Within r2SCAN+rVV10, Rb₂Ag₂NpSe₄ [C2/m, no. 12] is found to have a minimum silver–selenium bond distance d_min of 2.63 Å, a minimum neptunium–selenium bond distance d_min of 2.84 Å and a minimum rubidium–selenium bond distance d_min of 3.45 Å.
Within r²SCAN, Ti₂O(PO₄)₂ [C2/m, no. 12] is found to have a minimum phosphorus–oxygen bond distance d_min of 1.51 Å and a minimum titanium–oxygen bond distance d_min of 1.85 Å.
Within r²SCAN, CaAgSn [P-6m2, no. 187] (remark: metallic, and in good metals electrons carry most of the heat) is found to have a Pugh's ductility index (B/G) of 1.58, a longitudinal wave speed cL of 4.01 km/s, a transverse acoustic velocity of 2.35 km/s, a mean sound velocity vm of 2.61 km/s, a θD of 267 K and a glass limit of κ_lat of 0.57 W/mK.
Within r²SCAN, MoPd₆Au [P4/mmm, no. 123] is found to have a Fermi-level DOS projected onto Mo 4d orbitals (per eV per Mo atom) of 1.21, a Fermi-level DOS projected onto Pd 4d orbitals (per eV per Pd atom) of 0.33 and a Fermi-level DOS projected onto Au 5d orbitals (per eV per Au atom) of 0.24.